{"formula": "orthorhombic V₃PtB₄", "sg": "Pmmm", "xc": "HSE", "DOS near EF (about ±0.2 eV) [states/eV per atom]": 0.494}